Crystal  Space group  Case  Theory  Remark  Result  experiment
C1 Hf1 Mo1 N1  P31m  -  r²SCAN  -  resistivity from phonons at 300 K (in the basal plane) 105.2 μΩ cm; resistivity from phonons at 300 K (along c) 90.99 μΩ cm; electron-phonon coupling constant λ 0.851; electrons' mean free path at 300 K 2.147 nm  -
Al1 In1 Se2 Te1  Cm  +1.6% biaxial strain in the (001) plane  r2SCAN+rVV10  -  volume 26.7 Å³ per atom  -
B3 MgSe  -  +1.2% biaxial strain in the (111) plane  PBEsol  -  volume 26.5 Å³ per atom  -
Ba1 O3 Pb1 Pt1  C2/m  -  HSE06  doubtful: this method may have relaxed the cell to another structure than the given one  hole mass (harmonic mean over directions) 1.464 m_e  -
Ag10PtAu  Fmmm  +3% biaxial strain in the (100) plane  MACE-MPA-0 (machine-learned potential)  without LO-TO splitting  highest zone-center phonon 151 cm⁻¹  -
In1 Sc8  I4/mmm  -  r2SCAN-L  -  computed band gap 0.00 eV  -
GaAl4P2As3  I-4m2  -  GFN1-xTB (tight binding)  -  shear modulus (Hill average) 31.62 GPa; Young's modulus (Hill average) 82.07 GPa; elastic constant C11 117.7 GPa; elastic constant C12 31.38 GPa; elastic constant C13 54.17 GPa; elastic constant C33 94.38 GPa  -
Ag1 In1 O4 Zn2  I-42m  -  r2SCAN+D4  -  formation energy -1.31 eV per atom  -
D019 Mn3Ge  -  -2.25% uniaxial strain along [0001]  AM05  -  magnetic moment 2.15 μB per atom  unstrained Mn3Ge (D0_22, I4/mmm): saturation moment per atom = 0.23 μB (298 K, composition Mn3.4Ge)
C1 In1 Ti1 W1  P-6m2  -  PBEsol  -  density of states within about 0.2 eV of the Fermi level 0.482 states/eV per atom; shear modulus (Hill average) 106.7 GPa; Young's modulus (Hill average) 266.3 GPa; elastic constant C11 322.8 GPa; elastic constant C12 94.78 GPa; elastic constant C13 111.5 GPa  -
ScPdIn2  P4/mmm  -  PBEsol  -  formation energy -0.53 eV per atom  -
F8 Pb2 Sn1  C2/m  -  PBEsol  -  volume 16.6 Å³ per atom  -
Nb1 O1  R-3m  -  rev-vdW-DF2  -  density of states within about 0.2 eV of the Fermi level 0.459 states/eV per atom; mean Fermi velocity 7.320 10⁵ m/s  -
chalcopyrite LiInSe2  -  -  LDA  -  computed smallest direct gap 1.582 eV  LiInSe2 (orthorhombic, Pna21): band gap = 2.86 eV (direct)
Cs1 Pb1 Rb1 S4 Th1  P2/m  -  MACE-MPA-0+D3(BJ) (machine-learned potential)  -  transverse speed of sound in a polycrystal 1.928 km/s; elastic Debye temperature 204.1 K  -
K2 O5 S2  P2_1/m  -0.75% biaxial strain in the (001) plane  PBEsol  without LO-TO splitting  highest zone-center phonon 1152 cm⁻¹  -
As2 Ca1 Cu4  R-3m  -  PET-OMAD-S (machine-learned potential)  without LO-TO splitting  highest zone-center phonon 215 cm⁻¹  -
Mo2 Ta1 Ti1  F-43m  -  LDA  -  formation energy -0.10 eV per atom  -
O6 Pb1 Sr1 Te1  P312  -  PBEsol  -  elastic Debye temperature 332.8 K  -
monoclinic WO3  P2_1/c  -3% uniaxial strain along [100], other dimensions held  r2SCAN+rVV10  -  energy relative to the unstrained cell 2.953 meV/atom; uniaxial stress, positive in tension -5.928 GPa  -
C5 Si3 Ta1 Ti1  P3m1  -  r²SCAN  -  volume 11.7 Å³ per atom  -
ordered Si0.5Ge0.125Sn0.375  Cmm2  +4.5% biaxial strain in the (001) plane, other dimensions held  PET-MAD-S 1.6 (machine-learned potential)  -  lowest optical phonon at the zone centre (negative if imaginary) 70.89 cm⁻¹  -
Ga2 In1 N4 Sb1  R3m  -  AM05  -  density of states within about 0.2 eV of the Fermi level 0.391 states/eV per atom  -
Br6 Cd1 Cs2 Sn1  Fm-3m  -  PET-OMat-S (machine-learned potential)  -  formation energy -1.38 eV per atom  -